Simulation summary

* PbSi2Ge3 (space group Cm), on the lattice of SnSi2Ge3: PBE mean nearest-neighbor separation 2.446 Å, average Pb-site bond length (4 nearest neighbors) 2.667 Å